Computed values

Q: What does HSE06 give for interstitial F in wurtzite GaN (space group P63mc) (charge 0, spin 1/2, about Cs symmetry, nucleus: Ga with 4 N at 1.93 to 1.95 Å, 4.1 Å from the atom with the most spin, mean of 2 alike) (remark: this charge is never the stable one; the isotropic part lacks core polarization)?
A: The isotropic ⁶⁹Ga hyperfine coupling a is -3.22 MHz and the axial ⁶⁹Ga hyperfine coupling b (A∥ = a + 2b) is 1.71 MHz.